First-principles data

[TASK] V_O with 2 added H near the a-HfO₂/a-SiO₂ interface, 5.5 Å into the amorphous SiO2 from interface 1 (remark: one site in one model; one charge is only metastable; the passivant doesn't stay bonded at the defect; its depth differs with its charge; the same calculation in HSE06 missed its lab check): ε(+3/+2) − E_VBM, a-HfO₂ = -1.19 eV